Calculated properties

## CuIn, thin film exposing the (10-10) face, about 11 Å thick, with Au for the outermost In
MS0 results
electronic density of states near the Fermi level (within about 0.2 eV): 0.398 states/eV per atom

## orthorhombic CdVO3 in #62, neutral Vac_O (4-fold site), 40-atom cell, from the pure elements
HSE06 results
formation enthalpy: 3.86 eV

## tetragonal Ti2PtNi2 in #127
PBEsol results
cell volume per atom: 13.2 Å3/atom

## tetragonal Ti2CuH2(100) surface in #139, 9.3 Å film
LDA results
electronic density of states near the Fermi level (within about 0.2 eV): 0.736 states/eV per atom

## TiTe2 in P63mc, S substituting for Te (site 1 of 2), 1 in 16
LDA results
electronic density of states near the Fermi level (within about 0.4 eV): 0.502 states/eV per atom

## PdTe2 in Pnma, neutral C interstitial, 24-atom cell, Te-rich
optB86b-vdW results
remark: doubtful: it includes the strain energy of another functional's geometry
formation enthalpy: 3.73 eV

## tetragonal Ru6CoAg in #123, neutral V_Co, 32-atom cell
r²SCAN results
mean outward relaxation of the nearest neighbours around the defect: -0.027 Å
max. displacement of host atoms: 0.052 Å

## rhombohedral LiLa2FeO6 in #148, Ir_Fe, 1 in 4
r²SCAN+rVV10 results
remark: not the ground state
net spin magnetisation per cell: 11 μB
max. atomic spin moment m_s: 2.412 μB

## hexagonal NbAu2 in #191
PBEsol results
electronic density of states near the Fermi level (within about 0.4 eV): 0.357 states/eV per atom

## triclinic AuAlClBr3 in #1
r²SCAN+D4 results
cell volume per atom: 31.5 Å3/atom

## rhombohedral ordered Hf1.5Zr0.5C in #166, Sc_Hf, 1 in 12
BEEF-vdW results
electronic density of states near the Fermi level (within about 0.4 eV): 0.538 states/eV per atom

## monoclinic Pd7CuAu in #8
r²SCAN results
incompressibility: 178 GPa